Calculated properties

transition-state theory on r²SCAN+rVV10 (no better than guessing on published processes) run on bare Ru(0001) versus methylated amorphous SiO2 (a model of SiOCH), with 2.8 Si-CH3 and 1.4 OH per nm², initial uptake of bis(ethylcyclopentadienyl)ruthenium after the inhibitor trimethoxy(propyl)silane (100 Pa; a full layer wherever it stays), precursor pressure at the surface 10 Pa (remark: this method missed its lab check on sticking probabilities; first steps on ideal surfaces, not a film's selectivity; one patch of a glass that a learned potential made; the slab may have a lower form; this approach missed its lab check on selectivity; uptake on Ru(0001) is rough; uptake on SiOCH may be too high) finished: log10 of the Ru(0001)/SiOCH uptake rate ratio at 250 °C = 5.7, log10 of the Ru(0001)/SiOCH uptake rate ratio at 350 °C = 3.9